DFT results

compound	case	functional	remark	result
an antiparallel bilayer of HfS2 midway between AbC AcB and AbC BaC stacking	under a vertical pressure of 4 GPa, sites lettered from the bottom, anions in capitals	r2SCAN+rVV10	not checked against measurements	energy (enthalpy) change on going from AbC AcB to this stacking 33.40 meV per unit cell; interlayer distance between facing atomic planes 2.798 angstrom
antiparallel bilayer ZrSe2 with eclipsed interfacial anions (AbC CbA stacking)	2 GPa pressure applied perpendicular to the layers, first letter is the lowest site, anion sites in capitals	HSE06-D3(BJ) on r2SCAN+rVV10 geometries	not checked against measurements; sensitive to the layer spacing, which this method didn't relax	energy (enthalpy) change on going from AbC AcB to this stacking 190.40 meV per unit cell
an antiparallel bilayer of PtS2 with its upper layer shifted 5/12 of the cell's long diagonal from AbC CbA stacking	under a vertical pressure of 1 GPa, sites lettered from the bottom, anions in capitals, AbC AcB is at 1/3	r2SCAN+rVV10	not checked against measurements	energy (enthalpy) change on going from AbC AcB to this stacking 17.83 meV per unit cell; interlayer distance between facing atomic planes 2.853 angstrom; potential step ΔV (upper minus lower vacuum) 77.9 mV